β-silicon nitride in #176, nearest-neighbor O_i–Hf_Si pair, charge -1, spin 1/2, about C1 symmetry, nucleus: N with 3 Si at 1.73 to 1.75 Å, 4.84 Å from the atom with the most spin; PBEsol on HSE06 geometries (remark: this charge is never the stable one); ¹⁴N Fermi contact hyperfine constant: 2.36 MHz; ¹⁴N anisotropic hyperfine constant b (A∥ = a + 2b): 1.49 MHz; quadrupolar coupling constant C_Q for nitrogen-14: -2.17 MHz; integrated spin magnetization in the atom's Voronoi volume: 0.028 electrons
aluminum nitride, nearest-neighbor H_i–Li_Al pair, charge 0, spin 1/2, about Cs symmetry, nucleus: N with 3 Al at 1.82 to 1.85 Å and 1 Li at 1.89 Å, 3.41 Å from the atom with the most spin, mean of 2 alike; r²SCAN on HSE06 geometries (remark: in a test radical the isotropic part was over 25% off the all-electron value); ¹⁴N Fermi contact hyperfine constant: 2.74 MHz; ¹⁴N anisotropic hyperfine constant b (A∥ = a + 2b): 2.25 MHz
gallium nitride, nearest-neighbor Mn_Ga–F_N pair, charge +1, spin 5/2, about Cs symmetry, nucleus: N with 3 Ga at 1.90 to 1.92 Å and 1 Mn at 2.03 Å, 2.03 Å from the atom with the most spin; DD-PBE0 on HSE06 geometries; ¹⁴N Fermi contact hyperfine constant: 0.77 MHz; ¹⁴N anisotropic hyperfine constant b (A∥ = a + 2b): 0.31 MHz; quadrupolar coupling constant C_Q for nitrogen-14: -1.33 MHz; integrated spin magnetization in the atom's Voronoi volume: 0.069 electrons
h-BN in P63/mmc, Al on B's site next to B on N's site, at the measured lattice, charge +1, spin 1/2, about Cs symmetry, nucleus: N with 3 B at 1.51 Å and 1 Al at 1.99 Å, 3.87 Å from the atom with the most spin; HSE06; ¹⁴N Fermi contact hyperfine constant: 3.01 MHz; ¹⁴N anisotropic hyperfine constant b (A∥ = a + 2b): 0.69 MHz; quadrupolar coupling constant C_Q for nitrogen-14: 0.35 MHz; η_EFG: 0.03; integrated spin magnetization in the atom's Voronoi volume: 0.011 electrons; site-projected net spin of s character (PAW sphere): 0.001 electrons
m-hafnia, nearest-neighbor Sn_Hf–N_O pair, charge 0, spin 1/2, on the O site with 3 Hf at a mean 2.08 Å, about C1 symmetry, nucleus: N with 1 Sn at 2.06 Å and 2 Hf at 2.16 to 2.19 Å, part of the defect and with the most spin; PBEsol on HSE06 geometries (remark: this charge is never the stable one); ¹⁴N Fermi contact hyperfine constant: 17.3 MHz; ¹⁴N anisotropic hyperfine constant b (A∥ = a + 2b): 34.9 MHz; quadrupolar coupling constant C_Q for nitrogen-14: 5.18 MHz; integrated spin magnetization in the atom's Voronoi volume: 0.807 electrons
hexagonal germania, nearest-neighbor N_O–Al_Ge pair, charge 0, spin 1, about C1 symmetry, nucleus: N with 1 Ge at 1.88 Å and 1 Al at 1.97 Å, part of the defect and with the most spin; PBEsol on HSE06 geometries; ¹⁴N Fermi contact hyperfine constant: 18.5 MHz; ¹⁴N anisotropic hyperfine constant b (A∥ = a + 2b): -20.1 MHz; quadrupolar coupling constant C_Q for nitrogen-14: -3.55 MHz; integrated spin magnetization in the atom's Voronoi volume: 1.701 electrons
sinoite (disilicon dinitride oxide), Mn_Si center, charge -1, spin 2, about C1 symmetry, nucleus: N with 2 Si at 1.67 Å and 1 Mn at 1.96 Å, 1.96 Å from the atom with the most spin; HSE06; ¹⁴N Fermi contact hyperfine constant: 3.66 MHz; ¹⁴N anisotropic hyperfine constant b (A∥ = a + 2b): 0.54 MHz; quadrupolar coupling constant C_Q for nitrogen-14: -1.45 MHz; η_EFG: 0.52; integrated spin magnetization in the atom's Voronoi volume: 0.074 electrons; site-projected net spin of s character (PAW sphere): 0.005 electrons